DFT results

BaPt2P2 in I4/mmm
functional: HSE06
density of states N(E) averaged over approximately EF ± 0.4 eV: 0.330 states/eV per atom

TiAgCu4 in F-43m, cubic, Zn_{Cu}, 1 in 16
functional: HSE06
density of states N(E) averaged over approximately EF ± 0.4 eV: 0.407 states/eV per atom

TaMn, film, in (110) orientation,, about 13 Å thick, with Co for the outermost Mn
functional: HSE12
density of states N(E) averaged over approximately EF ± 0.2 eV: 0.203 states/eV per atom

FePt4Pd, film, in (101) orientation,, about 11 Å thick, with Ni for the outermost Pt
functional: GGA-PBEsol
net magnetization: 0.77 μB per atom

Ir3Si in I4/mcm, Bi substituting for Si, 1 in 8
functional: TM
density of states N(E) averaged over approximately EF ± 0.4 eV: 0.568 states/eV per atom

Sr3CaS4 in P4/mmm, (110) surface, 5.9 Å film
functional: HISS
ionization potential: 5.56 eV

Bi2Sb2S3Te3 in Pm, monoclinic, two-dimensional (2D) nanosheet, 1 layer
functional: r2SCAN+D3(BJ)+SOC
energy of cleavage: 0.29 J/m²

ScSeS in P-1, triclinic, V_{Sc}^×, 36-atom cell, from the pure elements
functional: r²SCAN
defect formation energy: 7.72 eV

SrLaPd2As2 in P-3m1, (11-20) surface, 4.3 Å film
functional: GGA-PBEsol
surface energy per unit area: 1.18 J/m²

BaHOBr in Pnma, orthorhombic
functional: GGA-PBEsol
average volume per atom: 21.0 Å^3/atom

Ca2LaSbO6 in P21/c, monoclinic
functional: r2SCAN+D4
average volume per atom: 13.9 Å^3/atom

Ta3W4N7 in P-6m2
functional: r²SCAN
lattice parameter a: 2.895 Å
c-axis length: 20.12 Å

B-type Y2O3, Sr_{Y} (site 2 of 3), 1 in 12
functional: HSE06
substitution energy E_sub: 5.01 eV

Ca2CdSb2 in Cmc21, orthorhombic
functional: HSE12+SOC
computed energy gap: 0.95 eV

Y3Rh2AuZn3 in P31m
functional: WC
density of states N(E) averaged over approximately EF ± 0.4 eV: 0.582 states/eV per atom

V12Ga3Sn in Pmmm, neutral V vacancy (site 4 of 5), 32-atom cell, from the pure elements
functional: GGA-PBEsol
defect formation energy: 1.92 eV

CrMo3Fe2 in Amm2, orthorhombic
functional: r²SCAN
remark: doubtful
net magnetization: 0.66 μB per atom

TiSn2PtSe8 in P1, triclinic, Se_{i}^×, 24-atom cell
functional: rVV10
displacement d_max of the most displaced host atom: 0.972 Å

Li3As in P63/mmc, hexagonal, (0001)-oriented surface, 7.8 Å film
functional: r²SCAN
computed energy gap: 1.67 eV

HfNb2C3 in P-3m1, trigonal, Ti_{Nb}, 1 in 8
functional: GGA-PBEsol
density of states N(E) averaged over approximately EF ± 0.4 eV: 0.293 states/eV per atom

HfSnS3Te in Cm, monoclinic, V_{Hf}^× (5-fold site), 24-atom cell, from the pure elements
functional: SevenNet-0 (machine-learned potential)
remark: doubtful: it includes the strain energy of another functional's geometry
defect formation energy: 5.59 eV

Ga4PAs3 in Pm, monoclinic, As_{i}^×, 32-atom cell, from the pure elements
functional: SG4
remark: doubtful: it includes the strain energy of another functional's geometry
defect formation energy: 3.43 eV

Ga2Al2TeSe3 in P3m1, neutral Al vacancy (site 2 of 4), 48-atom cell, from the pure elements
functional: rev-vdW-DF2
defect formation energy: 2.83 eV

Ti12HfIn3 in Imm2, orthorhombic
functional: PET-OMat-S (machine-learned potential)
incompressibility: 101 GPa

K2Sb2SeTe3 in P1, neutral H interstitial, 32-atom cell
functional: r2SCAN+rVV10
computed maximum gap around the Fermi energy: 0.769 eV
computed E_LUMO − E_HOMO: 0.000 eV

Nb2CuC MAX phase, (11-20)-oriented surface, 6.2 Å film
functional: r2SCAN+SOC
electron work function: 3.28 eV

Al4TeSe2S in P3m1, trigonal, Bi_{S}, 1 in 4
functional: LDA
remark: doubtful: the moment doesn't fit the electron count, so bands are partly filled on this k-mesh
computed maximum gap around the Fermi energy: 0.609 eV
computed E_LUMO − E_HOMO: 0.000 eV

Ca3Mg2Zn2, film, in (100) orientation,, about 11 Å thick (on the ordered crystal's own axes), with In for the outermost Mg
functional: vdW-DF3-opt2
density of states N(E) averaged over approximately EF ± 0.2 eV: 0.878 states/eV per atom

Hf13Re2Te10 in P1, triclinic, close pair
functional: LDA
remark: doubtful: it includes the strain energy of another functional's geometry
energy of the pair relative to the two isolated defects: 1.566 eV

Ti3Ir in Immm
functional: LDA
density of states N(E) averaged over approximately EF ± 0.2 eV: 1.088 states/eV per atom
mean carrier speed at the Fermi energy: 2.711 10⁵ m/s

SrPdP in P213, (001) surface, 6.4 Å film
functional: HSE06
remark: doubtful: it includes the strain energy of another functional's geometry
surface energy per unit area: 0.95 J/m²

LaCoAl in P21/c, (001) surface, 10.1 Å film
functional: SCAN+rVV10
density of states N(E) averaged over approximately EF ± 0.2 eV: 0.653 states/eV per atom